DFT results

Task: estimate the PW91 result for Pt3Zn7 (space group Im-3m) (remark: doubtful: it includes the strain energy of another functional's geometry).
Answer: formation enthalpy -0.23 eV/atom

Task: estimate the HSE03 result for Ge3Si3N8 (space group No. 174).
Answer: calculated minimum direct band gap 4.552 eV

Q: What does LDA give for B19 PdTi ([010] axis strained uniaxially by +4.5%)?
A: The minimum optical phonon frequency ω_min at the Γ point (imaginary modes negative) is 83.14 cm⁻¹.

Task: estimate the SevenNet-l3i5 (machine-learned potential) result for AlInCu2O4 (space group No. 164).
Answer: bulk elastic modulus 148 GPa